{"formula": "amorphous mixed oxide of indium, gallium and zinc in the atomic proportions 1:3:6", "case": "In atom (bonded to 6 O at 2.03 to 2.49 Å), pristine, quenched model 4", "xc": "DFT (r2SCAN)", "remark": "such values missed their lab check, which had only other elements; a learned potential made the glass; the sign means little, as η is near 1", "quadrupole coupling C_Q of ¹¹⁵In [MHz]": 356, "field-gradient asymmetry η": 0.99}